With DD-PBE0 on HSE06 geometries, we obtain for the nitrogen–titanium complex ($\mathrm{N_{O}}$–$\mathrm{Ti_{Hf}}$) in m-HfO$_2$ (charge state 0, total spin 1/2, O site with CN = 3 (avg. O–Hf 2.08 Å), point group ≈ C1) (remark: this charge is never the stable one) a net spin on all the Hf atoms of 0.00 electrons, a net spin on all the N atoms of 0.84 electrons, a net spin on all the O atoms of 0.18 electrons and a net spin on all the Ti atoms of -0.03 electrons. With HSE06, we obtain for the tungsten–oxygen complex ($\mathrm{W_{Hf}}$–$\mathrm{O_{i}}$) in ordered Hf$_{0.5}$Zr$_{0.5}$O$_2$ [Pc] (polar orthorhombic polymorph, (001) planes occupied alternately by hafnium and zirconium, defect with net charge +1, electron spin 1/2 and symmetry close to C1) (remark: this charge is never the stable one) a net spin on all the Hf atoms of 0.00 electrons, a net spin on all the O atoms of 1.03 electrons, a net spin on all the W atoms of -0.03 electrons and a net spin on all the Zr atoms of 0.00 electrons. Calculations on the silicon–titanium complex ($\mathrm{Si_{Hf}}$–$\mathrm{Ti_{Hf}}$) in HfSiO$_4$ [I4$_1$/amd] (charge state -1, total spin 1/2, point group approx. Cs) with PBEsol on HSE06 geometries yield a net spin on all the Hf atoms of 0.01 electrons, a net spin on all the O atoms of 0.09 electrons, a net spin on all the Si atoms of 0.01 electrons and a net spin on all the Ti atoms of 0.89 electrons.